We ran GGA-PBEsol on Co (cobalt) [Fm3̄m] (in shear on (111) along [-1-12], other stresses relaxed) (remark: past the first instability in PBEsol) and found that its length of the most stretched Co–Co bond at 17.5% shear strain is 2.597 angstrom, its length of the most stretched Co–Co bond at 21% shear strain is 2.641 angstrom, its length of the most stretched Co–Co bond at 24.5% shear strain is 2.691 angstrom, its length of the most stretched Co–Co bond at 28% shear strain is 2.742 angstrom and its length of the most stretched Co–Co bond at 31.5% shear strain is 2.794 angstrom.